Computed values

DFT (PBEsol) predicts that monoclinic Li3Mn3SbO8 [C2/m] (+3.6% biaxial strain in the (001) plane, other dimensions held) has a net magnetic moment of 0.20 μB per atom.

HSE06 hybrid DFT predicts that Fe2OSe [P4/mmm] (remark: not the ground state) has a net magnetic moment of 2.00 μB per atom.

AM05 predicts that a freestanding sheet of MnBi2S4 (+0.5% biaxial strain in its plane) has a net magnetic moment of 0.71 μB per atom.

DFT-LDA gives InFe3O6 [R3] (-1.5% biaxial strain in the (0001) plane) a net magnetic moment of 0.50 μB per atom.

PBE+U predicts that rhombohedral Rb2VTe3O12 [R-3m] has a net magnetic moment of 0.06 μB per atom.

r2SCAN+rVV10 predicts that La2CoZrO6 [Fm-3m] (remark: not the ground state) has a net magnetic moment of 0.30 μB per atom.

r2SCAN meta-GGA gives rhombohedral W2Fe4ZnSn [R-3m] (spins ferromagnetic) a net magnetic moment of 0.81 μB per atom.

DFT (PBE) gives tetragonal Fe5Co2PtNi2 [P4/mmm] (at 6 GPa) a net magnetic moment of 1.88 μB per atom.

DFT-LDA predicts that CdMnSeTe [Cm] has a net magnetic moment of 0.00 μB per atom.

DFT-LDA gives trigonal ZrV2SSe5 [P3m1] (on the lattice of ZrSn2SSe5) a net magnetic moment of 0.26 μB per atom.

DFT (PBE) predicts that L11 NiCu has a net magnetic moment of 0.10 μB per atom.

DFT (PBEsol) predicts that tetragonal Fe5Co2Pt2Mn [P4/mmm] has a net magnetic moment of 1.70 μB per atom.